* cyclo[CCH2CHCHCCHCHCH]_ad + O_ad → cyclo[CCHCHCHCCHCHCH]_ad + OH_ad on the (100) surface of Rh: rev-vdW-DF2 C–H distance in the transition state, breaking bond 1.38 Å, H-O separation at the saddle point for the nascent bond 1.22 Å, ν‡ (magnitude of the imaginary frequency, fixed slab) 1288 1/cm, q_ads(TS), net Bader charge -0.99 e, ZPE(TS) − ZPE(reactant state) -0.14 eV
* the reaction Ni(CH2CHCH2)* + O* → Ni(CH2CHCH)* + OH* on Ni(111): rev-vdW-DF2 C–H distance in the transition state, breaking bond 1.44 Å, H-O separation at the saddle point for the nascent bond 1.26 Å, ν‡ (magnitude of the imaginary frequency, fixed slab) 1567 1/cm, q_ads(TS), net Bader charge -0.89 e, ZPE(TS) − ZPE(reactant state) -0.21 eV
* CH3CHCHC* → CH2CHCHC* + H* on the Ni/Si-terminated NiSi(010) surface (lattice parameters b < a < c): rev-vdW-DF2 C–H distance in the transition state, breaking bond 1.54 Å, ν‡ (magnitude of the imaginary frequency, fixed slab) 1037 1/cm, q_ads(TS), net Bader charge -1.70 e, ZPE(TS) − ZPE(reactant state) -0.15 eV
* conversion of adsorbed 1,3-cyclohexadiene into cyclo[CH2CHCHCHCHCH]* and H* on Mo(110) precovered with 1.7 C6H6/nm², 1.75 nm² cell, chd: 1,3-cyclohexadiene: rev-vdW-DF2 C–H distance in the transition state, breaking bond 1.48 Å, ν‡ (magnitude of the imaginary frequency, fixed slab) 799 1/cm, q_ads(TS), net Bader charge -1.13 e, ZPE(TS) − ZPE(reactant state) -0.09 eV
* the reaction CH3CH(CH3)OH* → CH3CH(CH2)OH* + H* on Ir(111) precovered with 2.5 Me-amd per nm², 1.61 nm² cell, Me-amd: N,N'-dimethylacetamidinate: rev-vdW-DF2 C–H distance in the transition state, breaking bond 1.48 Å, ν‡ (magnitude of the imaginary frequency, fixed slab) 913 1/cm, q_ads(TS), net Bader charge -0.08 e, ZPE(TS) − ZPE(reactant state) -0.16 eV
* reaction Ni(iPr-dad)2* → Ni(CH3CH(CH3)NCHCHNC(CH3)CH3)(iPr-dad)* + H* on Al/Ni-terminated NiAl(110) precovered with 4.9 C2H5 per nm², 1.64 nm² cell, iPr-dad: 1,4-diisopropyl-1,4-diazabutadiene: rev-vdW-DF2 (remark: the barrier may be too high, as the path starts above the reactants' lowest state) C–H distance in the transition state, breaking bond 1.86 Å, ν‡ (magnitude of the imaginary frequency, fixed slab) 395 1/cm, q_ads(TS), net Bader charge -0.05 e, ZPE(TS) − ZPE(reactant state) -0.21 eV
* the reaction CH2CC* → CHCC* + H* on Al/Cu-terminated η2-CuAl(001) (axes b < c < a): rev-vdW-DF2 C–H distance in the transition state, breaking bond 1.72 Å, ν‡ (magnitude of the imaginary frequency, fixed slab) 596 1/cm, q_ads(TS), net Bader charge -2.06 e, ZPE(TS) − ZPE(reactant state) -0.18 eV
* the reaction CH3CHCH2* → CH2CHCH2* + H* on Si-terminated IrSi(011) (axes b < a < c) precovered with 15.3 Si per nm², 1.57 nm² cell: rev-vdW-DF2 (remark: the barrier may be too high, as the path starts above the reactants' lowest state; the layer is metastable) C–H distance in the transition state, breaking bond 1.43 Å, ν‡ (magnitude of the imaginary frequency, fixed slab) 688 1/cm, q_ads(TS), net Bader charge -0.73 e, ZPE(TS) − ZPE(reactant state) -0.18 eV
* transfer of one hydrogen atom from HCOOH* to the surface, leaving COOH*, on Ru(10-15) initially covered with 1.8 EtCp groups/nm², surface cell area 1.69 nm²: rev-vdW-DF2 (remark: the saddle is mainly another motion than the bond's breaking) C–H distance in the transition state, breaking bond 1.17 Å, ν‡ (magnitude of the imaginary frequency, fixed slab) 114 1/cm, q_ads(TS), net Bader charge -0.52 e, ZPE(TS) − ZPE(reactant state) -0.05 eV